Computed values

Formula	Method	Remark	Result
a single Cr adatom on bare RuAl(110)	transition-state theory on RPBE with rev-vdW-DF2's prefactor	the same calculation in r2SCAN+rVV10 missed its lab check on barriers	rate per path of hopping in the easiest direction (25 °C) 120 s⁻¹; rate per path of hopping in the easiest direction (100 °C) 17000 s⁻¹; rate per path of hopping in the easiest direction (250 °C) 4.7e+06 s⁻¹; rate per path of hopping in the easiest direction (400 °C) 1.1e+08 s⁻¹
individual F atom on the (10-10) surface of Ru	transition-state theory on RPBE with PBEsol's prefactor	the same calculation in r2SCAN+rVV10 missed its lab check on barriers; the program warned about an electronic state; the slab's magnetism may be an artefact; only a scale, as the barrier is under 3 kT	rate per path of hopping in the easiest direction (25 °C) 9.9e+11 s⁻¹; rate per path of hopping in the easiest direction (100 °C) 1.4e+12 s⁻¹; rate per path of hopping in the easiest direction (250 °C) 2.1e+12 s⁻¹; rate per path of hopping in the easiest direction (400 °C) 2.7e+12 s⁻¹
individual Si atom on the (100) surface of Ta	transition-state theory on RPBE with r2SCAN+rVV10's prefactor	the same calculation in r2SCAN+rVV10 missed its lab check on barriers	rate per path of hopping in the easiest direction (25 °C) 3.7e-25 s⁻¹; rate per path of hopping in the easiest direction (100 °C) 1.2e-17 s⁻¹; rate per path of hopping in the easiest direction (250 °C) 4.3e-09 s⁻¹; rate per path of hopping in the easiest direction (400 °C) 0.00024 s⁻¹
individual Si atom on the (100) surface of Au	transition-state theory on RPBE with r2SCAN+rVV10's prefactor	the same calculation in r2SCAN+rVV10 missed its lab check on barriers	rate per path of hopping in the easiest direction (25 °C) 0.00017 s⁻¹; rate per path of hopping in the easiest direction (100 °C) 0.34 s⁻¹; rate per path of hopping in the easiest direction (250 °C) 2000 s⁻¹; rate per path of hopping in the easiest direction (400 °C) 250000 s⁻¹
single adatom of V on a one-layer-thick MoSe2 sheet	transition-state theory on PBEsol with r2SCAN+rVV10's prefactor	the same calculation in r2SCAN+rVV10 missed its lab check on barriers; a closer site of lower spin may have been missed	rate per path of hopping in the easiest direction (25 °C) 6.7 s⁻¹; rate per path of hopping in the easiest direction (100 °C) 1800 s⁻¹; rate per path of hopping in the easiest direction (250 °C) 1.1e+06 s⁻¹; rate per path of hopping in the easiest direction (400 °C) 3.8e+07 s⁻¹
isolated Ta adatom on strained Pt(111) (in-plane ε_xx = ε_yy = −3%)	transition-state theory on RPBE with r2SCAN+rVV10's prefactor	not checked against measurements; only a scale, as the barrier is under 3 kT	rate per path of hopping in the easiest direction (100 °C) 2.7e+11 s⁻¹; rate per path of hopping in the easiest direction (250 °C) 5.6e+11 s⁻¹; rate per path of hopping in the easiest direction (400 °C) 8.3e+11 s⁻¹